formula; symmetry; case; theory; remark; defect formation enthalpy ΔH_f [eV]
NaCuSe; P4/nmm; neutral Se vacancy, 24-atom cell, from the pure elements; DFT (r2SCAN); doubtful: it includes the strain energy of another functional's geometry; 2.88